| crystal | symmetry | system | theory | remark | result |
|---|---|---|---|---|---|
| In3GaO6 | R3 | -2.4% uniaxial strain along [0001] | HSE06@PBE | - | calculated energy band gap 2.71 eV |
| Al3Ga3N4Sb2 | Amm2 | - | optB88-vdW | doubtful | N(E) within ~0.4 eV of E$_F$ 0.261 states/eV per atom |